First-principles data

## hexagonal lanthana, Sr(La)–Sr(La) center
HSE06 results
association energy (Fermi level in the middle of the gap, energy released on pairing): -0.09 eV
association energy (Fermi level at the conduction band minimum, energy released on pairing): -0.09 eV